Simulation summary

* Cd3Ga3Si2SbO14 in P321: WC (remark: doubtful: it includes the strain energy of another functional's geometry) heat of formation -1.8 eV/atom